Computed values

compound & case & method & remark & relative stacking energy (reference: AbbA BaaB) [meV per unit cell] & van der Waals gap (distance between facing atomic planes) [Å] & electrostatic potential offset between vacuum plateaus (top minus bottom) [mV] & wavenumber of the rigid-layer shear mode [1/cm] & rigid-layer breathing mode frequency [1/cm] & electron transfer between the layers (positive when the upper layer gains electrons) [×10¹² cm⁻²] \\
\hline
a bilayer of GaSe-type Ga2SSe (Se-Ga-Ga-S from the bottom) on GaSe in AbbA CbbC stacking & sites lettered from the bottom, anions in capitals, strained to a common lattice & r2SCAN+rVV10 & not checked against measurements & 3.68 & 3.317 & -220.4 & 12.9 & 24.5 & 0.01 \\